DFT results

compound; symmetry; case; method; theoretical band gap [eV]
ZrSn2S6; C2/m, monoclinic; -; HSE06@PBE; 1.59
TaWMo3; Cm; (010) surface, 4.5 Å film; DFT-PBEsol; 0.00